compound  symmetry  system  method  remark  result  experiment
HfSn2S4Se2  C2/m  two-dimensional (2D) nanosheet, number of layers: 2  BEEF-vdW  -  hole mass (harmonic mean over directions) 0.251 m_e  -
NbMo2Al8(100) slab  C2/m  film thickness 4.5 Å  hybrid DFT (HSE06)  -  calculated band gap 0.0 eV  -
Sc2NS  P6_3/mmc  -  DFT-PBEsol  -  lowest optical phonon at the zone centre (negative if imaginary) 135.3 cm⁻¹  -
SrMg2SnSi  I4mm  Sb on the Sn site (Sb(Sn)), site fraction 1/5  DFT (r2SCAN)  -  substitution energy -0.4 eV  -
Ni2B  Pnma  -  DFT-PBEsol  -  elastic Debye temperature 545.4 K  -
HfZrAu2  P4mm  -  DFT (r2SCAN)  -  density of states within about 0.4 eV of the Fermi level 0.483 states/eV per atom; shear modulus (Hill average) 65.43 GPa; Young's modulus (Hill average) 170.5 GPa; elastic constant C11 199.4 GPa; elastic constant C12 115.6 GPa; elastic constant C13 114.5 GPa  -
CoPd2Se4  C2/m  -  SCAN  doubtful: it includes the strain energy of another functional's geometry  formation energy -0.3 eV per atom  -
Mg2YGe2  I4/mmm  La on the Y site (La(Y)), site fraction 1/5  r2SCAN+SOC  -  density of states within about 0.4 eV of the Fermi level 0.384 states/eV per atom  -
pyrochlore In2Ge2O7  -  -  mBEEF  -  calculated widest gap near the Fermi level 2.072 eV; calculated gap between filled and empty levels 2.072 eV  In2Ge2O7 (C2/m): band gap 4.43 eV
AgCu5  Amm2  -  DFT (r2SCAN)  -  formation energy 0.1 eV per atom  -
RuRhAl2  Fm-3m  Ir on the Rh site (Ir(Rh)), site fraction 1/8  AM05  doubtful: it includes the strain energy of another functional's geometry  substitution energy 0.2 eV  -
YAgTe2  P-421m  -  BEEF-vdW  -  formation energy -0.9 eV per atom  -
Ba4BiTeO  P2_1/m  neutral missing Bi atom (V(Bi)), 28-atom host supercell, chemical potentials taken from the elemental phases  DFT-PBEsol  -  formation energy 3.3 eV  -
Ca2Ag  -  (10-10) film, about 7 Å thick, with Mg for the outermost Ca  hybrid DFT (HSE06)  -  work function 3.1 eV  -
Nb2Co3Cu(010) slab  Ama2  film thickness 12.3 Å  DFT (r2SCAN)  -  surface energy 2.5 J/m²  -
ordered Mg0.5Cd0.5S  R3m  neutral missing Cd atom (V(Cd)) (site 1 of 2), 32-atom supercell  hybrid DFT (HSE06)  -  calculated widest gap near the Fermi level 2.094 eV; calculated gap between filled and empty levels 0.160 eV; net spin moment of the cell 2 μB; largest spin moment on one atom 0.439 μB  -
VCr2Mn  I4/mmm  Cd substituting for Mn, 1 in 8  MACE-MPA-0 (machine-learned potential)  -  substitution energy 2.9 eV  -
double perovskite Ba2CdWO6  -  neutral missing O atom (V(O)), 30-atom supercell  DFT (r2SCAN)  doubtful: the result may have an error that comes from the set-up or the analysis  mean outward shift of the defect site's first shell of neighbours 0.036 Å  -
CoPt7  Fm-3m  Cu on the Co site (Cu(Co)), site fraction 1/4  DFT-PBEsol  doubtful  net spin moment of the cell 11.69 μB  -
ordered W0.5Mo0.5S0.25Te1.75  P3m1  -  r2SCAN+rVV10  -  lattice constant a 3.487 Å; lattice constant c 28.01 Å  -
Cs2TaBr4I2  I4/mmm  -  hybrid DFT (HSE06)  doubtful: a missing or small moment may come from starting with too little spin, or none  density of states within about 0.4 eV of the Fermi level 0.624 states/eV per atom  -
Pd2GeO6  -  neutral O vacancy (next to 1 Ge and 2 Pd) in a sheet, 27-atom cell, from the pure elements  DFT-PBEsol  -  formation energy 2.3 eV  -
ordered Sn0.5Ge0.5S0.25Se1.75  P3m1  -  r2SCAN0  -  calculated widest gap near the Fermi level 1.397 eV; calculated gap between filled and empty levels 1.397 eV  -
Ba2In3Bi2  C2/m  -  DFT (r2SCAN)  doubtful: it includes the strain energy of another functional's geometry  formation energy -0.6 eV per atom  -